Compound, Space group, Method, Result
Cs2K2TiO4, I-42m, r2SCAN+rVV10, V_zz(Cs) 8.54 ×10²¹ V/m²; EFG asymmetry (Cs) 0.20; modulus of the cesium nuclear quadrupole coupling e²Qq/h 0.708 MHz; highest Cs NQR frequency 0.151 MHz; V_zz(K) -6.97 ×10²¹ V/m²; EFG asymmetry (K) 0.15
La2Ir3PdSb4, P-4m2, r2SCAN, V_zz(La) -2.11 ×10²¹ V/m²; EFG asymmetry (La) 0.15; modulus of the lanthanum nuclear quadrupole coupling e²Qq/h 10.5 MHz; highest La NQR frequency 2.24 MHz; V_zz(Pd) 1.35 ×10²¹ V/m²; EFG asymmetry (Pd) 0.00